HSE06 on r2SCAN geometries run on amorphous In-Ga-Zn oxide (In:Ga:Zn = 1:3:2), O atom (bonded to 1 In, 1 Ga and 2 Zn; 3.38 Å from the defect) at an O vacancy holding one H (charge +1; as H on metal; the missing O was bonded to 2 In, 1 Ga and 1 Zn; nearest metals In at 2.0 Å, Zn at 2.1 Å, In at 2.4 Å, Ga at 3.0 Å and Ga at 3.3 Å) (remark: such values missed their lab check; a learned potential made the glass) finished: C_Q(¹⁷O) = 3.50 MHz
DFT (r2SCAN) run on α-Al2O3 (R-3c), Ga on Al's site next to N on O's site, charge -1, C1 symmetry finished: ⟨d(N–Al)⟩ over 2 Al neighbors of the defect N = 1.850 Å, net spin magnetic moment = 0 μB
HSE06 on r2SCAN geometries run on non-crystalline In–Ga–Zn oxide with [In]:[Ga]:[Zn] = 5:1:6, O atom (bonded to 3 In; 3.34 Å from the defect) at two interstitial H from a split H2 (charge 0; as one H on metal and a hydroxyl; the metals nearest to either H are Zn at 1.7 Å, Zn at 1.8 Å, In at 2.7 Å, Zn at 2.7 Å and Zn at 2.7 Å) (remark: such values missed their lab check; a learned potential made the glass) finished: C_Q(¹⁷O) = 5.86 MHz
rev-vdW-DF2 run on the reaction Si2H6* → SiH3SiH2* + H* on Ni/Si-terminated NiSi(111) precovered with 6.9 Cl per nm², 1.16 nm² cell (remark: not checked against measurements; the layer rearranges into a higher form than its reference, and a lower one may exist) finished: reaction energy for separately adsorbed reactants and products = -0.25 eV